DFT results

| crystal | symmetry | case | method | remark | result |
|---|---|---|---|---|---|
| Pt-Bi compound PtBi2 | P-3m1 | substitutional Sb on the Bi site (Sb_Bi), 8.33% Sb | GGA-PBEsol | - | DOS near EF (about ±0.4 eV) 0.539 states/eV per atom |
| CsH6AsC2Se2 | C2/c | substitutional Si on the As site (Si_As), 1 in 4 | GGA-PBEsol | - | net spin magnetisation per cell 1 μB; largest atomic spin magnetic moment 0.259 μB |
| magnesium scandium nitride MgSc2N | P6_3/mmc | - | HSEsol | - | theoretical VBM–CBM gap 0.00 eV |
| ZrPtS3Te | P3m1 | neutral Te vacancy, 24-atom cell | HSE06 hybrid DFT | - | theoretical largest eigenvalue gap in the neighborhood of the Fermi level 0.272 eV; theoretical energy of the lowest unoccupied state relative to the highest occupied state 0.272 eV |
| magnesium niobium sulfide MgNb2S4 | Pnnm | (100) slab, 14.3 Å film | HSE06 hybrid DFT | doubtful: the run may have ended in a false, metastable or unconverged electronic or spin state | theoretical smallest direct gap 0.230 eV |
| CsCuCdSeS | C2/m | - | r²SCAN+rVV10 | - | electron band mass 0.33 mₑ |
| Pt3In | I4/mmm | (100) surface, 6.1 Å film | r²SCAN+SOC | - | work function Φ 5.05 eV |
| Si4C3Ge | Pm | - | GGA-PBEsol | - | DOS near EF (about ±0.4 eV) 0.137 states/eV per atom |